Computed values

vdW-DF run on stannite-type Cu2ZnSiTe4, Rh substituting for Cu (Rh(Cu)), site fraction 1/10 (remark: doubtful: it includes the strain energy of another functional's geometry) finished: substitution energy = 1.22 eV